Calculated properties

one added water molecule (whole or as two hydroxyls) in amorphous In-Zn oxide (In:Zn = 5:1), at a site beside a void where it rests at charge 0 as two hydroxyls, with O bonded to Zn at 2.00 Å, In at 2.27 Å, In at 2.28 Å, and O bonded to Zn at 2.10 Å, In at 2.20 Å, In at 2.22 Å / DD-PBE0 (remark: a learned potential made the glass; not checked against measurements, and a related check on crystals missed; one site in one model) / energy of two hydroxyls relative to the intact molecule -0.88 eV
ordered Ge₀.₂₅Si₀.₇₅ (P4̄m2), vanadium substituting for Si, ordered alloy, Wyckoff position 2g with 2 Si and 2 Ge neighbors at an average distance of 2.38 Å / r2SCAN (remark: may be far off, from a poor partition) / Bader charge on V for defect charge state q = 0 0.97 e / Bader charge on V for defect charge state q = -1 0.97 e
amorphous In-Ga-Zn oxide (In:Ga:Zn = 2:1:1), O atom (bonded to 3 In at 2.13 to 2.28 Å), defect-free, quenched sample 7 / r2SCAN (remark: such values missed their lab check; a learned potential made the glass) / nuclear quadrupole coupling constant C_Q of ¹⁷O 4.71 MHz / η (EFG) 0.44
bare (110) face of NiAl, surface Al atom (bonded to 6 Ni and 4 Al, and to O of the adsorbate; 0.1 Å above the adsorbate-free surface's top heavy atom) beside intact adsorbed NO, θ = 1.08 nm⁻² / r²SCAN+rVV10 / smallest bonded Al–Ni distance 2.41 angstrom / length of the longest aluminum–nickel bond 2.79 angstrom / min. Al-Al bond distance 2.94 angstrom / upper end of the Al–Al bond-length range 2.99 angstrom / Al(surface)-O(adsorbate) bond distance 1.84 angstrom